Task: estimate the r²SCAN result for Zr2Hf3Sc2 (C2/m, monoclinic).
Answer: G-modulus 51.9 GPa, E-modulus 130 GPa, Poisson's ratio 0.25, mass density 8.34 g/cm³, bulk modulus −V(∂P/∂V) 87.6 GPa and universal anisotropy 0.16

Task: estimate the r2SCAN+U result for SnNiLa2O6 (P21/c, monoclinic).
Answer: G-modulus 69.1 GPa, E-modulus 181 GPa, Poisson's ratio 0.31, mass density 7.07 g/cm³, bulk modulus −V(∂P/∂V) 158 GPa and universal anisotropy 0.11

Task: estimate the r²SCAN result for YNiP (P-6m2).
Answer: G-modulus 72.0 GPa, E-modulus 183 GPa, Poisson's ratio 0.27, mass density 5.85 g/cm³, bulk modulus −V(∂P/∂V) 130 GPa and universal anisotropy 0.10

Task: estimate the r²SCAN result for PdMnNiS4 (Imma, orthorhombic).
Answer: G-modulus 32.1 GPa, E-modulus 86.9 GPa, Poisson's ratio 0.35, mass density 4.96 g/cm³, bulk modulus −V(∂P/∂V) 98.0 GPa and universal anisotropy 0.07

Q: What does r²SCAN give for Mg24Tm5 (I-43m, cubic)?
A: The G-modulus is 24.2 GPa, the E-modulus is 61.0 GPa, the Poisson's ratio is 0.26, the mass density is 3.40 g/cm³, the bulk modulus −V(∂P/∂V) is 42.8 GPa and the universal anisotropy is 0.33.

Q: What does r²SCAN give for ZnAu2Pd6 (C2/m, monoclinic)?
A: The G-modulus is 46.2 GPa, the E-modulus is 127 GPa, the Poisson's ratio is 0.38, the mass density is 13.2 g/cm³, the bulk modulus −V(∂P/∂V) is 172 GPa and the universal anisotropy is 1.4.

Task: estimate the r²SCAN result for Ti2Ge (P63/mmc, hexagonal).
Answer: G-modulus 83.0 GPa, E-modulus 207 GPa, Poisson's ratio 0.25, mass density 5.96 g/cm³, bulk modulus −V(∂P/∂V) 137 GPa and universal anisotropy 0.17

Q: What does r2SCAN+rVV10 give for cubic CaKCl3?
A: The G-modulus is 14.4 GPa, the E-modulus is 37.1 GPa, the Poisson's ratio is 0.28, the mass density is 2.05 g/cm³, the bulk modulus −V(∂P/∂V) is 28.6 GPa and the universal anisotropy is 2.0.
In experiments on CaKCl3 (chlorocalcite (orthorhombic), Pnma), the density is 2.16 g/cm³.

Task: estimate the r²SCAN result for Rh2RuLaB (P4/mmm, tetragonal).
Answer: G-modulus 80.0 GPa, E-modulus 209 GPa, Poisson's ratio 0.31, mass density 9.83 g/cm³, bulk modulus −V(∂P/∂V) 180 GPa and universal anisotropy 0.51

Task: estimate the r²SCAN result for schaurteite (Ca3Ge(SO4)2(OH)6·3H2O).
Answer: G-modulus 31.4 GPa, E-modulus 79.6 GPa, Poisson's ratio 0.27, mass density 2.66 g/cm³, bulk modulus −V(∂P/∂V) 55.3 GPa and universal anisotropy 0.27
When Ca3Ge(OH)6(SO4)2(H2O)3 (schaurteite) is measured, the density is 2.64 g/cm³.

Q: What does r2SCAN+rVV10 give for 1T'-TaTe2 (C2/m, monoclinic)?
A: The G-modulus is 26.1 GPa, the E-modulus is 64.5 GPa, the Poisson's ratio is 0.24, the mass density is 9.04 g/cm³, the bulk modulus −V(∂P/∂V) is 36.0 GPa and the universal anisotropy is 2.3.
In the lab, TaTe2 (C2/m) shows a density of 9.4 g/cm³.

Q: What does r²SCAN give for GaCu2IrSc4 (R-3m, rhombohedral)?
A: The G-modulus is 50.5 GPa, the E-modulus is 131 GPa, the Poisson's ratio is 0.30, the mass density is 6.82 g/cm³, the bulk modulus −V(∂P/∂V) is 109 GPa and the universal anisotropy is 0.54.